First-principles data

[PBE] Nb2CoInS2 in Pm, -1.5% biaxial strain in the (001) plane: volume per atom = 16.4 A^3/atom
[PBEsol] AuGa2 in Fm-3m (remark: doubtful): mass per unit volume = 9.928 g/cc
[r²SCAN] tetragonal Ruddlesden-Popper Sr3Hf2O7 in I4/mmm, No. 139, at 1.5 GPa: relative change in volume ΔV/V_0 = -0.984 %
[PBEsol] MnFePtPd in Cmmm, No. 65, -1% biaxial strain in the (001) plane: largest Mn–ligand distance in the first coordination shell = 2.744 Å, strain component in the direction normal to (001) = 0.696 %
[PBE] ordered Sb2Se1.5Te1.5, freestanding sheet, -1.5% biaxial strain in its plane: average nearest-neighbor distance = 2.880 Å, distance between the outermost atomic planes = 7.716 Å, minimum distance from Te to its nearest neighbors = 2.982 Å, largest Te–ligand distance in the first coordination shell = 3.141 Å
[PET-MAD-S 1.6 (machine-learned potential)] SnPbSe2 in R-3m (remark: without LO-TO splitting): highest optical phonon frequency at Γ = 136 cm^-1
[PBE] ordered In1.5Al0.5O3 in R3, No. 146: calculated energy gap = 1.59 eV
[rVV10] Cd2SSe in Amm2: density of electronic states g(E) within roughly 0.2 eV on either side of the Fermi level = 0.062 states/eV per atom